DFT results

BaBr3 (space group P-1) by r²SCAN -> calculated band gap E_g 2.34 eV